DFT results

When the reaction Ru(C2H5)Cp(CO)2(g) + 16 N2O(g) → Ru(s) + 9 CO2(g) + 5 H2(g) + 16 N2(g) is calculated with ωB97M(2) with measured sublimation enthalpies (remark: the same calculation in ωB97M-V missed its lab check), the reaction enthalpy at 298 K is -47.65 eV.

We ran PBEsol (partly with r2SCAN force constants) + T-matrix on hafnium incorporated on the magnesium sublattice in periclase (magnesium oxide) (q = +2) (remark: not checked against measurements; the defect's scattering is probably a little low; a weak resonance can come from the cell's size) and found that its resonant phonon-scattering frequency is 3.7 THz.

When the gas-phase dissociative ionization e⁻ + PdCp(allyl) → Pd(allyl)⁺ + Cp + 2 e⁻ is calculated with PBE0-D3(BJ)//ωB97X-D3(BJ) (remark: not checked against measurements), the thermochemical threshold energy at 0 K is 9.46 eV.

We ran r²SCAN on an O atom (neighbours In at 2.07 Å (which has 5 O), In at 2.12 Å (5 O), In at 2.16 Å (5 O); 2.6 Å from the defect) at an O vacancy (charge +2; the missing O was bonded to 3 In and 1 Zn; nearest metals Zn at 2.3 Å, In at 2.3 Å, In at 2.4 Å, In at 2.7 Å and Zn at 3.1 Å) in amorphous mixed oxide of indium, gallium and zinc in the atomic proportions 10:1:1 (remark: such values missed their lab check; a learned potential made the glass) and found that its quadrupole coupling C_Q of ¹⁷O is 4.71 MHz and its field-gradient asymmetry η is 0.27.

We ran B2GP-PLYP-D3(BJ)//ωB97X-D3(BJ) on the gas-phase dissociative electron attachment e⁻ + MnO3Cl → MnO3 + Cl⁻ (remark: not checked against measurements; the double hybrid and the other functionals disagree) and found that its thermochemical threshold energy at 0 K is 0.29 eV.

We ran transition-state theory on ωB97M-V//r2SCAN+rVV10 on the reaction O-[C4H12NSi]* + Ru(dmpd)2 → O-Ru(dmpd)* + [C4H12NSi]dmpd (Ru(dmpd)2 = bis(2,4-dimethylpentadienyl)ruthenium) at a full inhibitor layer of bis(dimethylamino)dimethylsilane (bound by SiMe2(NMe2)2 + H* → SiC4H12N* + C2H7N; 2.1 per nm²) on amorphous SiO2 with 4.1 OH per nm² (1.45 nm² cell, gas at 10 Pa) (remark: not checked against measurements; a higher saddle may lie on the way; a spectator ligand has slipped on or left its metal; one patch of a glass that a learned potential made; the slab has a lower form; with estimated vibrations) and found that its log10 of the rate constant of the reaction from the adsorbed state in s⁻¹ (250 °C) is -31.8.

When the etch step (*N)2(*NH)ZrF + H2O(g) → (*N)2ZrF(OH)···*NH2 (H2O adding across the Zr-N back bond (to *NH); Zr in place of the reacting Si atom; the site also has a dative bond to *NH) on (0001) face of beta-Si₃N₄ carrying 6.0 NH₂ and 6.0 NH groups per square nanometer (1.50 nm² supercell) is calculated with r2SCAN+rVV10, the Zr-O distance at the transition state (a bond that the reaction forms) is 2.26 Å, the N-H distance at the transition state (a bond that the reaction forms) is 1.44 Å, the O-H distance at the transition state (a bond that the reaction breaks) is 1.10 Å and the lower bound on the transition state's imaginary frequency is 451 cm-1.

When a free-standing (010) film of 2 cation layers cut from polar orthorhombic (Pca21) Hf0.5Zr0.5O2 (polar axis c, Hf and Zr in alternate planes, with 2 × (O replaced by 2 F) on each face per 27 Å² cell) is calculated with r2SCAN+rVV10 (remark: not checked against measurements; it may have no barrier to the lower form; only metastable), the change from the bulk in the spacing between cation layers 1 and 2 (counted from the surface, mean of both faces) is 0.3 %.

When the step NH₃* + I* → NH₂* + HI* on the Al-terminated (001) facet of the θ phase of CuAl₂ is calculated with optB88-vdW//rev-vdW-DF2 (remark: not checked against measurements), the reaction energy (each species adsorbed separately) is 1.01 eV.

We ran RPBE ΔSCF on r2SCAN+rVV10 geometries on an O atom (in C2H3O; bonded to C, and to Si of the surface) of reacted acetic acid (split into C2H3O (on Ni and Si) and OH (on Si)) on bare (010) surface of NiSi (space group Pnma, b < a and b < c) (surface coverage 0.89 nm⁻²) (remark: its lab check passed, but had no case like this; the thin slab distorts; the surface is metastable, as it has a lower form; other products may be lower) and found that its core-level O 1s binding energy (from the Fermi level, calibrated to one measured line) is 531.28 eV.

When the boron-oxygen pair (B_Ge–Oᵢ) in diamond-cubic germanium (at the measured lattice, charge -1, atom: Ge with 1 O at 1.79 Å and 3 Ge at 2.43 Å, 1.8 Å from the defect) is calculated with r²SCAN, the Bader charge of Ge (ground state) is 0.56 e and the change in the Bader charge of Ge (from the perfect crystal) is 0.56 e.

When an O atom (bonded to 2 In and 1 Ga; to 2 In and 2 Ga without the defect; 3.91 Å from the defect) at interstitial H (charge +1; as a hydroxyl; nearest metals In at 2.7 Å, In at 2.7 Å, Ga at 2.8 Å, In at 2.8 Å and In at 2.9 Å) in amorphous indium gallium oxide with an atomic In:Ga ratio of 1:1 is calculated with r²SCAN (remark: not checked against measurements; a learned potential made the glass; includes a lasting rearrangement of the glass; without the cell's charged background, about 0.2 eV higher per unit of positive charge; with the core hole its sign may differ), the initial-state O 1s binding-energy shift (relative to its element's mean in the defect-free film) is -0.04 eV and the initial-state O 1s binding-energy shift (relative to the same atom without the defect) is -0.08 eV.

We ran PBEsol on rescaled r2SCAN geometries on a freestanding 1.21 nm thick membrane with (110) surface orientation, made of nickel monoaluminide (Pm3̄m, cubic) (6 atomic planes, ordered array of 8.6 F adatoms per nm² on the upper surface, at 300 K, current flow in the [11̄0] direction) (remark: not checked against measurements) and found that its ballistic conductance per width (Fermi level shifted by -0.2 eV) is 13.3 G₀/nm, its ballistic conductance per width (Fermi level shifted by -0.1 eV) is 14.7 G₀/nm, its ballistic conductance per width (Fermi level shifted by +0.1 eV) is 13.0 G₀/nm and its ballistic conductance per width (Fermi level shifted by +0.2 eV) is 11.5 G₀/nm.

When interstitial Cl in a non-crystalline In-Ga-Zn mixed oxide (In:Ga:Zn = 5:1:6 by moles of metal) (at a site where it rests at charge -1 as a chloride ion, with Cl bonded to Zn at 2.32 Å, In at 2.52 Å, Zn at 2.60 Å, Zn at 2.79 Å, Fermi level at the conduction band minimum, against ½Cl2) is calculated with DD-PBE0 (remark: a learned potential made the glass; not checked against measurements; one site in one model), the formation energy (charge -1) is -0.95 eV.

We ran BEEF-vdW on rescaled rev-vdW-DF2 geometries on Mo in place of one Si atom 5.1 Å below the Si-terminated C49-TiSi2(021) surface (axes a < c < b) (remark: the same calculation in rev-vdW-DF2 missed its lab check on pure metals; the real surface would probably be partly covered by its own adatoms) and found that its substitution energy (Mo taken from solid Mo, Si returned to solid Si) is 2.12 eV.

We ran r²SCAN on Zn solute at the Σ13 (431)/[1̄11] symmetrical tilt grain boundary of bcc Mo (solute replacing Mo at 2.3 Å from the GB plane, coverage of 1 atom per 1.01 nm²) (remark: this method missed its lab check) and found that its segregation energy from a substitutional site in bulk Mo (negative if bound) is -0.14 eV.

When O-substituted zinc blende GaN, 6.25% on anion sites, with 2.08% of cation sites vacant to compensate (unstrained Ga₄₇N₄₅O₃ supercell) is calculated with r²SCAN (remark: not checked against measurements), the energy relative to the wurtzite phase is 16.5 meV per formula unit.

We ran ωB97X-D3(BJ) on gaseous HfOI2⁻ (doublet, anion of: diiodooxohafnium) and found that its Hf-O distance is 1.770 Å, its Hf-I distance (center to ligand) is 2.784 Å, its I-Hf-I angle is 131 degrees and its I-Hf-O angle is 115 degrees.

When P on S's site in 3R-MoS2 (R3m) (on the 3a site with 3 Mo neighbours at a mean 2.40 Å) is calculated with HSE, the distance from the P atom to its nearest neighbour, Mo (charge 0) is 2.39 Å and the displacement of the P atom from the lattice site (charge 0) is 0.01 Å.

When a cluster of 6 Rh atoms on TiN(111) where the next N layer is replaced in full by NH (energetically preferred 3D or upright adsorption geometry) is calculated with r2SCAN+rVV10 (remark: an idealized termination), the shortest Rh-Rh distance within the cluster is 2.34 Å, the shortest distance to a surface N atom is 2.11 Å, the net Bader charge on the cluster is 0.26 e, the net Hirshfeld spin moment on the cluster is 5.1 μB and the adhesion energy against the free cluster frozen in this shape (positive if bound) is 3.58 eV.

When an O atom (bonded to 1 Ga and 2 Zn; 2.76 Å from the defect) at interstitial H (charge -1; as H on metal; nearest metals Zn at 1.7 Å, Zn at 1.7 Å, Zn at 2.8 Å, Ga at 2.8 Å and Zn at 3.1 Å) in amorphous gallium zinc oxide with an atomic Ga:Zn ratio of 1:2 is calculated with HSE06 on r2SCAN geometries (remark: such values missed their lab check; a learned potential made the glass; usually not the lowest form at this charge; the sign means little, as η is near 1), the quadrupole coupling C_Q of ¹⁷O is 3.98 MHz.

We ran RPBE on the (10-11) twin boundary in WC-type TaN (remark: not checked against measurements) and found that its grain boundary energy is 1.386 J/m².

When SiMe3(OEt) adsorbed on hydroxylated anatase TiO2(001), with 4.7 terminal OH per nm² (associative (non-dissociative) adsorption at 0.78 nm⁻²) is calculated with r2SCAN+rVV10 (remark: the real surface's reconstruction is left out), the shortest hydrogen bond (O-H···O, from the surface's H to the acceptor) is 1.60 Å, the largest change in Si-O bond length on adsorption is 0.030 Å, the largest change in C-O bond length on adsorption is 0.025 Å and the largest change in Si-C bond length on adsorption is -0.013 Å.

We ran r²SCAN on diffusion of the Co self-interstitial along the coincidence interface of Si-terminated CoSi2(111) with Si-terminated 3C-SiC(111) (matched at 9:13 surface cells, rotated by 13.9°, SiC strained by 1.5% and 1.5%) (remark: this method missed its lab check; an idealized interface; not relaxed in its magnetic state) and found that its migration barrier (along [-101]) is 2.53 eV, its migration barrier (along [1-21]) is 2.53 eV, its migration barrier in the easiest direction minus the bulk's is -0.17 eV and its migration barrier in the easiest direction minus the bulk's, plus the segregation energy is 0.03 eV.

We ran rev-vdW-DF2 on the reaction CuO(hfac)* → Cu(hfac)* + O* on Cu(111) (hfac: hexafluoroacetylacetonate) (remark: this method puts whole depositions too far uphill) and found that its reaction energy (each species adsorbed separately) is 0.14 eV.

When the gas-phase dissociation IrF(CO)⁺ → IrF + CO⁺ is calculated with ωB97M-V//ωB97X-D3(BJ) (remark: not checked against measurements; includes a large, rough spin-orbit shift), the dissociation energy at 0 K is 7.16 eV.

When the Σ11 (110) twist grain boundary in bcc W is calculated with r2SCAN + Landauer transport (remark: this method missed its lab check), the specific resistance is 1.90 fΩ m², the mean electron reflection probability is 60.4 % and the Landauer conductance per area is 0.3182 ×10¹⁵ S/m².

We ran PBEsol ΔSCF on r2SCAN+rVV10 geometries on a C atom (in CH3; bonded to 3 H, and to Al of the surface) of reacted SiHMe3 (split into C2H7Si (on Al and O) and CH3 (on Al)) on clean α-Al₂O₃(0001) surface (surface coverage 0.73 nm⁻²) (remark: its lab check passed, but had no case like this; other products may be lower) and found that its core-level C 1s binding energy (from the vacuum level of the adsorbate-free surface, calibrated to one measured line) is 288.24 eV.

We ran harmonic transition-state theory on rev-vdW-DF2 on the reaction Pt(CH3)2(cod)* + H* → Pt(CH3)(cod)* + CH4* on Si-terminated PtSi(011) (axes b < a < c) (cod: 1,5-cyclooctadiene) (remark: this method missed its lab check on barriers) and found that its log10 of the forward rate constant in s⁻¹ (200 °C, per site at unit coverages) is 3.9, its log10 of the forward rate constant in s⁻¹ (300 °C, per site at unit coverages) is 5.4, its log10 of the forward rate constant in s⁻¹ (400 °C, per site at unit coverages) is 6.5 and its log10 of the backward rate constant in s⁻¹ (300 °C, per site at unit coverages) is 0.1.

When ZrCu5 (F-43m) (r2SCAN structure) is calculated with r2SCAN + SOC, the ballistic conductance per area (across the (001) plane) is 0.641 ×10¹⁵ S/m², the ballistic conductance per area (across the (110) plane) is 0.675 ×10¹⁵ S/m² and the ballistic conductance per area (across the (111) plane) is 0.658 ×10¹⁵ S/m².

We ran ωB97M-V/SMD//B3LYP-D4 with 12 explicit outer waters and a learned potential's vibrations on the aqueous conversion of [Ce(C3H2O4)(OH)(H2O)6] (square antiprismatic, doublet, ligand bound by 1 carboxyl O) to [Ce(C3H2O4)(OH)(H2O)6] (dodecahedral, doublet, ligand bound by 1 carboxyl O) (ligand, in any protonation state: malonate) (remark: not checked against measurements; unsure by about 10 kJ/mol) and found that its standard Gibbs energy change at 25 °C is 29.0 kJ/mol.

When an ordered monolayer of the carboxylic acid C13H10O2 (R-COOH → RCOO* + H*, R = biphenyl-4-yl, H* on a surface anion) on pristine m-HfO₂(1̄11) is calculated with BEEF-vdW on rev-vdW-DF2 geometries (remark: not checked against measurements; a small difference, which magnifies errors), the reaction energy per added molecule (on going from 2.29 to 4.58 per nm², negative if favourable) is -1.6 eV.